{"formula": "GeSi9C2", "sg": "P3m1", "xc": "rev-vdW-DF2", "volume [Å³/atom]": 18.2}
{"formula": "AuHgGa2", "sg": "Cmcm", "xc": "PET-OMat-S (machine-learned potential)", "formation energy [eV/atom]": -0.06}
{"formula": "TiMnFePt", "sg": "F-43m", "case": "+1.5% biaxial strain in the (001) plane", "xc": "PBEsol+DMFT", "largest lasting moment of a d shell in the paramagnet [μB]": 3.587, "largest instantaneous moment of a d shell [μB]": 3.734}
{"formula": "ordered AlP0.4As0.6", "sg": "I-4m2, no. 119", "case": "pressure: 1 GPa", "xc": "DFT-HSE06", "calculated band gap [eV]": 2.12}
{"formula": "TiPtPb", "sg": "F-43m, no. 216", "xc": "DFT-r2SCAN", "remark": "doubtful: two programs disagree under PBEsol", "calculated smallest direct gap [eV]": 1.513}
{"formula": "MgHF", "sg": "Pmn2_1, no. 31", "xc": "G0W0+BSE", "median energy of the optical transitions [eV]": 8.481}
{"formula": "Ti2CN", "sg": "C2/m, no. 12", "case": "under uniaxial strain of +3% in the [100] direction", "xc": "WC", "density of states within about 0.2 eV of the Fermi level [states/eV per atom]": 0.337}
{"formula": "Hf9Ni11", "sg": "I4/m, no. 87", "xc": "HISS", "density of states within about 0.4 eV of the Fermi level [states/eV per atom]": 0.392}
{"formula": "Mo4RhPt2Ni", "sg": "Amm2, no. 38", "xc": "DFT-r2SCAN", "lattice constant a [Å]": 4.451, "lattice constant b [Å]": 5.492, "lattice constant c [Å]": 9.543, "density [g/cm³]": 13.32, "mean distance to the nearest neighbour [Å]": 2.712}
{"formula": "Hf4TiW", "sg": "Amm2", "xc": "PBEsol+DMFT", "largest lasting moment of a d shell in the paramagnet [μB]": 0.298, "largest instantaneous moment of a d shell [μB]": 1.663, "mass enhancement of the quasiparticles": 1.085}
{"formula": "ScBi3Se4Te2", "sg": "Cm, no. 8", "xc": "r²SCAN+D3(BJ)", "remark": "doubtful", "hole mass (harmonic mean over directions) [m_e]": 0.527}
{"formula": "C5FeO5", "sg": "C2/c, no. 15", "case": "biaxial ε_∥ = -2%, (001) plane", "xc": "r²SCAN+rVV10", "calculated smallest direct gap [eV]": 3.865}
{"formula": "Sr4TaVN2O6", "sg": "Amm2, no. 38", "xc": "DFT-HSE06", "calculated band gap [eV]": 2.42}
{"formula": "Mn4Co8SnPb3", "sg": "Pm-3m, no. 221", "case": "under uniaxial strain of +0.8% in the [001] direction", "xc": "DFT-PBEsol", "density [g/cm³]": 11.09, "mean distance to the nearest neighbour [Å]": 2.572, "shortest distance from Co to its first shell of neighbours [Å]": 2.553, "longest distance from Co to its first shell of neighbours [Å]": 3.059, "mean transverse strain [%]": -0.300}
{"formula": "Co2NiGa", "sg": "P4/mmm, no. 123", "xc": "PET-OMat-S (machine-learned potential)", "remark": "doubtful: the cell is unstable against strain in DFT", "elastic constant C44 [GPa]": 98.07, "Poisson's ratio (Hill average)": 0.351}
{"formula": "AuAgF6", "sg": "P312, no. 149", "xc": "DFT (LDA)", "volume [Å³/atom]": 13.3}
{"formula": "Nb2RuAl3", "sg": "P6_3/mmc, no. 194", "xc": "mBEEF", "volume [Å³/atom]": 15.2}
{"formula": "C10H4P2S2", "sg": "P2_1/c, no. 14", "xc": "HSE06+D3(BJ)", "calculated band gap [eV]": 1.72}
{"formula": "Al5NAs2Sb2", "sg": "Cm, no. 8", "case": "pressure: 1 GPa", "xc": "DFT-r2SCAN", "lattice constant a [Å]": 6.822, "lattice constant b [Å]": 4.065, "lattice constant c [Å]": 16.50, "density [g/cm³]": 3.974, "mean distance to the nearest neighbour [Å]": 2.307, "shortest distance from Sb to its first shell of neighbours [Å]": 2.560}
{"formula": "Hf2Zr2O", "sg": "P4/mmm", "xc": "DFT-PBEsol", "bulk modulus [GPa]": 143}
{"formula": "Sc2BiSbSe6", "sg": "Cm, no. 8", "case": "+1.5% [001]/[010] shear strain", "xc": "HSE06+D3", "calculated smallest direct gap [eV]": 1.475, "energy relative to the unstrained cell [meV/atom]": 0.580, "shear stress [GPa]": 0.473}
{"formula": "NaH3NBr", "sg": "P2_1, no. 4", "xc": "DFT-PBEsol", "hole mass (harmonic mean over directions) [m_e]": 3.198}
{"formula": "zirconium triselenide", "case": "2D sheet", "xc": "DFT-PBEsol", "electron affinity [eV]": 5.01}
{"formula": "C34H20F4O2", "sg": "P-1, no. 2", "case": "pressure: 3 GPa", "xc": "rVV10", "lowest optical phonon at the zone centre (negative if imaginary) [cm⁻¹]": 67.31}